GAM run on Y2CS (P63/mmc, no. 194), As incorporated on the C sublattice (As_C), 1 in 8 (remark: doubtful: it includes the strain energy of another functional's geometry) finished: energy of substitution = -1.42 eV
SCAN+rVV10 run on YSI, Br incorporated on the S sublattice (Br_S) in a sheet, 1 in 12 (remark: doubtful: it includes the strain energy of another functional's geometry) finished: energy of substitution = 1.63 eV
r²SCAN-L run on Ba2Au3CuAs4 (C222, no. 21), Sb incorporated on the As sublattice (Sb_As) (site 3 of 3), 1 in 12 (remark: doubtful: it includes the strain energy of another functional's geometry) finished: energy of substitution = -0.12 eV
DFT (r2SCAN) run on Fe2CoSn3 (Cmmm, no. 65), Pd incorporated on the Co sublattice (Pd_Co), 1 in 6 finished: energy of substitution = -0.55 eV
DFT (r2SCAN) run on B2 PdCu (Pm-3m, no. 221), Bi incorporated on the Pd sublattice (Bi_Pd), 1 in 16 finished: energy of substitution = 0.35 eV
PET-OMat-S (machine-learned potential) run on Ca2PtAu (Fm-3m, no. 225), Y incorporated on the Ca sublattice (Y_Ca), 1 in 16 finished: energy of substitution = -0.48 eV
DFT (PBEsol) run on BaPbHf2O6 (Amm2, no. 38), Zr incorporated on the Hf sublattice (Zr_Hf), 1 in 6 finished: energy of substitution = 0.22 eV
DFT (PBEsol) run on Ti2WMoC3 (P1, no. 1), Ta incorporated on the Mo sublattice (Ta_Mo), 1 in 4 finished: energy of substitution = -0.62 eV
DFT (PBEsol) run on B1 TiC, Cu incorporated on the Ti sublattice (Cu_Ti), 1 in 16 finished: energy of substitution = 6.20 eV
DFT (r2SCAN) run on AuZnGe (F-43m, no. 216), Al incorporated on the Zn sublattice (Al_Zn), 1 in 8 (remark: doubtful) finished: energy of substitution = -0.46 eV
DFT (r2SCAN) run on AgHg2GaS4 (I-42m), Cu substituting for Ag, 1 in 4 finished: energy of substitution = -0.06 eV
DFT (r2SCAN) run on A15 Mo3Ir, Pt incorporated on the Ir sublattice (Pt_Ir), 1 in 8 finished: energy of substitution = 0.01 eV
SOGGA run on TaFeGe (P63mc, no. 186), Mo incorporated on the Ta sublattice (Mo_Ta), 1 in 12 (remark: doubtful: it includes the strain energy of another functional's geometry) finished: energy of substitution = 0.72 eV
hybrid DFT (HSE06) run on Ca3Cu8Ga3 (P-1, no. 2), Hf incorporated on the Ca sublattice (Hf_Ca) (15-fold site), 1 in 6 finished: energy of substitution = -0.06 eV
r²SCAN+SOC run on YSc4Hf (Amm2, no. 38), Ta incorporated on the Y sublattice (Ta_Y), 1 in 6 (remark: doubtful: it includes the strain energy of another functional's geometry) finished: energy of substitution = 0.61 eV
DFT (PBEsol) run on IrSn2 (Fm-3m, no. 225), As incorporated on the Sn sublattice (As_Sn), 1 in 16 finished: energy of substitution = 0.32 eV
DFT (r2SCAN) run on ZrTi4Ir (C2/m, no. 12), Ag incorporated on the Ti sublattice (Ag_Ti) (13-fold site), 1 in 24 finished: energy of substitution = 0.66 eV
PET-OMAD-S (machine-learned potential) run on Zr3Nb3C2N4 (P4mm, no. 99), Ta incorporated on the Nb sublattice (Ta_Nb) (site 1 of 3), 1 in 12 finished: energy of substitution = 0.01 eV
MS1 run on Tl2ZrBr6 (C2/m, no. 12), Pb incorporated on the Tl sublattice (Pb_Tl), 1 in 8 (remark: doubtful: it includes the strain energy of another functional's geometry) finished: energy of substitution = 1.50 eV
hybrid DFT (HSE06) run on ZrNiCuAl (F-43m, no. 216), Fe incorporated on the Cu sublattice (Fe_Cu), 1 in 8 (remark: doubtful: it includes the strain energy of another functional's geometry) finished: energy of substitution = 0.70 eV
DFT (LDA) run on Cd5ZnTe6 (R3), Se substituting for Te (site 3 of 4), 1 in 12 (remark: doubtful: it includes the strain energy of another functional's geometry) finished: energy of substitution = -0.35 eV
r²SCAN+SOC run on TaMoSe4, Cl incorporated on the Se sublattice (Cl_Se) (next to 3 Ta) in a sheet, 1 in 24 (remark: doubtful: it includes the strain energy of another functional's geometry) finished: energy of substitution = -0.64 eV
SevenNet-0 (machine-learned potential) run on Ba2ScZrO6 (Fm-3m, no. 225), S incorporated on the O sublattice (S_O), 1 in 18 finished: energy of substitution = 2.54 eV
DFT (PBEsol) run on Zr2InSn (P4/mmm, no. 123), Pb incorporated on the In sublattice (Pb_In), 1 in 8 finished: energy of substitution = 0.52 eV